At the PBEsol+SOC level, Bi2CdEu2 (space group Cmc2_1) shows a net magnetic moment of 2.8 μB/atom.

At the DFT-r2SCAN level, L12 Pd3Cr (remark: not the ground state) shows a net magnetic moment of 0.8 μB/atom.

At the DFT-PBEsol level, NiCu2Pt (space group P4/mmm) (on the lattice of NiCu2In) shows a net magnetic moment of 0.1 μB/atom.

At the optB88-vdW level, Cu3Co4Ti (space group I4/mmm) (keeping the TiCo4Al3 lattice) shows a net magnetic moment of 0.4 μB/atom.

According to r2SCAN+rVV10, GaAu2Mn (space group Fm-3m) (+1.2% axial strain in the [110] direction) has a net magnetic moment of 1.0 μB/atom.

According to WC, PbAuPr (space group P6_3mc) has a net magnetic moment of 0.8 μB/atom.

At the DFT-r2SCAN level, MnWB4 (space group Immm) shows a net magnetic moment of 0.6 μB/atom.

At the DFT-r2SCAN level, B19 TiAu (space group Pmma) (-1% biaxial strain in the (100) plane) shows a net magnetic moment of 0.6 μB/atom.